DFT results

Q: What does LDA+U give for Pb₃Ti₂SnO₉ (Pm, no. 6) ((001) biaxial strain, ε = +0.75%)?
A: The hole mass (harmonic mean over directions) is 0.592 m_e.